Calculated properties

When arsenopyrite-type cobalt diantimonide is calculated with PBEsol, the volume per atom is 19.6 Å³ per atom.
We ran r2SCAN on Ru7Co (space group P4/mmm) (uniaxial ε_[001] = +1.6%, ε⊥ = 0) and found that its density of electronic states g(E) within roughly 0.2 eV on either side of the Fermi level is 1.115 states/eV per atom, its energy difference ΔE with respect to the unstrained lattice is 5.211 meV/atom and its uniaxial stress (+ tensile, − compressive) is 7.768 GPa.
When CsRb3Fe2O5 (space group C2/c) is calculated with PBE+U, the lattice parameter along the a axis is 7.326 Å, the b-axis length is 18.14 Å, the unit-cell edge length c is 7.411 Å and the cell angle beta (conventional cell) is 104.2 degrees.
When ordered CuIn0.5Ga0.5O2 (space group P2/m) (keeping the Cu2InAlO4 lattice) is calculated with PBEsol (remark: doubtful), the static dielectric constant is 9.4.